MACE-MPA-0 (machine-learned potential) run on Rb3AuGe4 in Pmmn, orthorhombic finished: formation energy = -0.26 eV/atom
DFT-PBEsol run on 1T-HfS2 in P-3m1, sheet, 1 layer (remark: doubtful: it includes the strain energy of another functional's geometry) finished: formation energy = -1.67 eV/atom